Calculated properties

## regular Si-Si bond with 2 added H atoms near the SiO$_2$/Si(001) interface, in the amorphous SiO$_2$, 0.2 Å away from interface 2
r2SCAN meta-GGA results
remark: one site in one model; one charge is only metastable; the passivant doesn't stay bonded at the defect; the defect moves or rebonds away from this site; its depth differs with its charge; the same calculation in HSE06 missed its lab check
ε(+1/0) − E$_{VBM}$, Si: -1.50 eV

## vacant Si site near the boundary between HfO$_2$ and a Si(001) substrate, 1.6 Å into the Si from interface 2, the lower (001) face of Si against HfO2, at a site bonded to 4 Si
HSE06 hybrid DFT results
remark: one site in one model; one charge is only metastable; a nearby site is lower; a lower state of another sort isn't counted; the defect moves or rebonds away from this site; includes a wider rearrangement of the stack; not converged with the cell's size; this method missed its lab check
ε(+1/0) − E$_{VBM}$, Si: 1.42 eV
distance of the (+1/0) trap level below E$_C$ of Si: -0.29 eV
E(+1/0) − E$_V$, with E$_V$ of amorphous HfO$_2$: 4.27 eV
CTL (+1/0) depth below the a-HfO$_2$ CBM: 1.29 eV

## an O vacancy near the interface of Hf0.5Zr0.5O2/SiO2 on Si(001), 2.7 Å into the amorphous Hf0.5Zr0.5O2 from interface 2, the first interface of SiO2 with Hf0.5Zr0.5O2, at a site bonded to 1 Hf + 2 Zr
HSE06 hybrid DFT results
remark: one site in one model; a metastable level; includes a wider rearrangement of the stack; not converged with the cell's size; a lower structure may be missing; this method missed its lab check
ε(+2/+1) − E$_{VBM}$, Si: 1.09 eV
distance of the (+2/+1) trap level below E$_C$ of Si: 0.04 eV
E(+2/+1) − E$_V$, with E$_V$ of amorphous SiO$_2$: 4.56 eV
CTL (+2/+1) depth below the a-SiO$_2$ CBM: 2.91 eV
E(+2/+1) − E$_V$, with E$_V$ of amorphous Hf$_{0.5}$Zr$_{0.5}$O$_2$: 4.23 eV
CTL (+2/+1) depth below the a-Hf$_{0.5}$Zr$_{0.5}$O$_2$ CBM: 1.08 eV

## In on the Si site near the interface of Si$_4$O$_5$N$_2$ on Si(001), distance from interface 1 into the Si: 3.4 Å
HSE06 hybrid DFT results
remark: one site in one model; this method missed its lab check
ε(0/-1) − E$_{VBM}$, Si: 0.11 eV

## interstitial B near the interface of HfO2/SiO2 on Si(001) (model 2), 0.0 Å into the amorphous SiO2 from interface 3, the second interface of SiO2 with HfO2, bonded to 2 O at charge +3, bonded to 2 Hf + 1 O at charge -1
r2SCAN meta-GGA results
remark: one site in one model; one charge is only metastable; a lower electronic state wasn't relaxed; the same calculation in HSE06 missed its lab check
ε(0/-1) − E$_{VBM}$, Si: 1.48 eV

## interstitial hydrogen near the Al$_2$O$_3$/Si(001) heterointerface, 0.5 Å into the amorphous Al2O3 from interface 1, the upper (001) face of Si against Al2O3, bonded to 1 O at charge +1, bonded to 1 Al at charge -1
HISS results
remark: one site in one model; a metastable level in HSE06; its rebonding leaves an atom further out short of a bond; the same calculation in HSE06 missed its lab check
ε(0/-1) − E$_{VBM}$, Si: 1.22 eV